Computed values

formula; symmetry; theory; total magnetic moment per atom [μ_B/atom]
orthorhombic Sc2S; #62; r2SCAN; 0.14
monoclinic CoSn4Bi; #15; r2SCAN; 0.11
MnPt2Zn; P4/mmm; r2SCAN; 0.00
tetragonal VCr3Rh4; #139; r2SCAN; 0.00
cubic MnCuZnGa; #216; r2SCAN; 0.91
MgTi3O6; R-3; r2SCAN+U; 0.00
Sc2Fe3Ir; R-3m; r2SCAN; 1.10
triclinic Cu2Mn3V(PO4)6; #1; r2SCAN+U; 0.17
orthorhombic RaLaEuZnO5; #69; r2SCAN; 0.67
monoclinic MnFe; #8; r2SCAN; 0.00
Fe3Rh3Si2; R3m; r2SCAN; 1.33
orthorhombic NiSbO2; #20; r2SCAN+U; 0.00
monoclinic Rb2AcPuTe4; #10; r2SCAN+rVV10; 0.00
Mn12O5F19; P1; r2SCAN+U; 1.53
monoclinic Sr2Cr2O7; #12; r2SCAN+U; 0.00
orthorhombic BiPtCr2O8; #65; r2SCAN+U; 0.42
tetragonal Fr3MoF7; #127; r2SCAN+U; 0.18
rhombohedral Ni3Se8; #148; r2SCAN; 0.09
CsCrCl3; C2/c; r2SCAN+U+rVV10; 0.00
FeGeOS; P212121; r2SCAN; 0.00
Gd3BiO4Cl4; Amm2; r2SCAN; 0.58
manganoquadratite (AgMnAsS3); -; r2SCAN; 0.00
monoclinic RbAgPuS3; #11; r2SCAN+rVV10; 0.67
Sr2LuFeO6; Fm-3m; r2SCAN+U; 0.00